First-principles data

| formula | symmetry | functional | result |
|---|---|---|---|
| Zr4GeC2 | Cmcm | DFT (r2SCAN) | minimum Zr–C interatomic distance 2.29 Å; minimum Zr–Ge interatomic distance 2.68 Å |
| RaSr3F8 | Pm-3m | DFT (r2SCAN) | K/G 2.21; longitudinal sound velocity 4.64 km/s; shear-wave speed cs 2.47 km/s; average speed of sound 2.75 km/s; θ_Debye 316 K; κL,min 0.79 W/(m·K) |
| ZnTa2(P2O7)3 | P21/c | DFT (r2SCAN) | electron mass parallel to the b-axis 4.0 mₑ; electron effective mass me* at 10° from the (001) normal 10 mₑ; electron m* at 10° relative to the a axis 45 mₑ |
| Cu2CoF8 | P-1 | r2SCAN+U+rVV10 shifted to the HSE06 gap | refractive index in the long-wavelength limit 2.63; clamped-ion dielectric permittivity ε(∞) 6.90; index of refraction at 589 nm 1.92; long-wavelength birefringence 1.392; refractive-index anisotropy at 589 nm 0.847; direct absorption edge (α = 1 μm⁻¹) 0.77 eV |